intermetallic Mo3Al8 (#12), Mn incorporated on the Mo sublattice (Mn(Mo)) (12-fold site), 1/9 substitution by HSE06 => density of states within about 0.4 eV of the Fermi energy 0.137 states/eV per atom, spin polarization near the Fermi level -20.68 %, total spin magnetic moment of the cell 2.884 μB, largest single-site spin moment (m_max) 3.431 μB
intermetallic Co2Pt3Ni4 (#12) by PBEsol => net spin moment 0.8 μB/atom
indium gallium telluride (In2GaTe3) (#12) by r2SCAN => density of states within about 0.4 eV of the Fermi energy 0.403 states/eV per atom
Sr2Ag2PBi (#156) by PBEsol => bulk modulus K 46 GPa
Sb2S3 (P-1), Ge substituting for Sb (site 3 of 4), 1 in 16 by r2SCAN+D3(BJ) => lattice parameter a 6.164 Å, unit-cell edge length b 8.894 Å, unit-cell edge length c 10.70 Å, doped-site bond distance d_avg, averaged over the 3 nearest neighbours 2.286 Å, atomic volume change ΔΩ/Ω_0 -1.049 %
Sr2SbAsO6 (#12) by r2SCAN (remark: doubtful: the cell and its end members may not have kept one structure) => mixing energy relative to SrSbO3 and SrAsO3 in the C2/m structure -14.07 meV/atom
titanium oxide (TiO) (#189), Gd incorporated on the Ti sublattice (Gd(Ti)) (6-fold site), 1/18 substitution by PBEsol => substitutional energy 0.7 eV
FeNi5Pt (Imm2) by EAM (force field) => bulk modulus K 181 GPa
orthorhombic Cu2GeSe3, Bi incorporated on the Cu sublattice (Bi(Cu)), 1/10 substitution by HSE12 (remark: doubtful: the average over energy may be far from the value at the Fermi level itself, and can even change the other way) => density of states within about 0.4 eV of the Fermi energy 0.013 states/eV per atom
Ba2HgAsSb (P21/m), (010) surface, 14.1 Å film by r2SCAN => EA 2.9 eV
CuIn2AsSe2 (#119), (100)-oriented surface, 8.4 Å thick film by r2SCAN+D4 => valence band maximum below the vacuum level 4.7 eV
3R-AgAlO2, P incorporated on the O sublattice (P(O)), 1/26 substitution by r2SCAN+D4 => total spin magnetic moment of the cell 1 μB, largest single-site spin moment (m_max) 0.354 μB
scandium indium oxide (Sc6In2O) (#225) by r2SCAN => density of states within about 0.2 eV of the Fermi energy 1.097 states/eV per atom
FeGe2, (100) film, about 9 Å thick, with Si for the outermost Ge by r2SCAN (remark: doubtful) => work function Φ 4.9 eV
Pb3STeSe (C2/m) by vdW-DF-cx (remark: doubtful) => m_h* (harmonic average over directions) 0.110 m0
In2Al2BAs3P2 (#8) by HSE06 => density 4.476 g/cm^3, average nearest-neighbour interatomic distance 2.307 Å, lattice parameter a 12.86 Å, unit-cell edge length b 3.898 Å, unit-cell edge length c 9.749 Å, conventional unit-cell parameter β 118.1 degrees
RbSnCl2I (#2) by sX-LDA => computed bandgap energy 2.5 eV
Pd2Te (I4/mmm) by r2SCAN+rVV10 => density of states within about 0.2 eV of the Fermi energy 0.464 states/eV per atom, Fermi velocity averaged over the Fermi surface 7.969 10⁵ m/s
intermetallic Fe5PtPdNi3 (#38), (010)-oriented surface, 7.2 Å thick film by HSE06 => net spin moment 1.9 μB/atom
Zr2NiZn3 (P63/mmc) by PET-OMat-S (machine-learned potential) => minimum optical phonon frequency ω_min at the Γ point (imaginary modes negative) 54.26 1/cm
Ga5P4As (#119), (100)-oriented surface, 7.8 Å thick film by HSE06 => EA 3.9 eV
Zn2HfO4 (Pbam) by SevenNet-0 (machine-learned potential) => minimum optical phonon frequency ω_min at the Γ point (imaginary modes negative) 49.32 1/cm
In2SnSiO6 (#157) by mBJ => m_h* (harmonic average over directions) 1.156 m0
zinc tungsten oxide (ZnWO4) (#14) by HSE06 => E_form -1.9 eV atom⁻¹; vs observed: ZnWO4 (P2/c): formation enthalpy = -293 kcal/mol (298 K)
magnesium manganese oxide (Mg3MnO4) (#65), neutral Mn vacancy (V(Mn)), supercell of 32 atoms by r2SCAN => average outward relaxation of the first-neighbor shell around the defect 0.090 Å, maximum displacement of a host atom from its unrelaxed position 0.221 Å
LuScMn2Ru2Si4 (#21) by PBEsol+DMFT => largest long-lived d-shell local moment in the paramagnetic state 2.556 μB, maximum equal-time d-shell moment 2.943 μB
intermetallic TaCo3 (#139), (100)-oriented surface, 5.4 Å thick film by r2SCAN (remark: doubtful) => E_surf 2.5 J m⁻²
indium aluminum selenide (InAlSe2) (#12) by SevenNet-0 (machine-learned potential) => E_form -0.7 eV atom⁻¹
Sn3Ge2 (Cm), neutral Sn vacancy (site 2 of 6), 30-atom cell by mBEEF => density of states within about 0.4 eV of the Fermi energy 0.279 states/eV per atom
Y4SiSe3 (I4/mmm), (100) surface, 5.7 Å film by r2SCAN => average nearest-neighbour interatomic distance 2.848 Å, distance between the top and bottom atomic planes of the slab 3.274 Å, minimum distance between any two atoms 2.785 Å
zirconium manganese germanide (ZrMnGe), (001) surface slab, ≈14-Å-thick layer with the outermost Zr substituted by Ti, indices in the ordered crystal's lattice basis by HSE06 => computed bandgap energy 0.0 eV
Sc6Te5BrS6 (#2), two widely spaced dopants by LDA => density of states within about 0.4 eV of the Fermi energy 0.330 states/eV per atom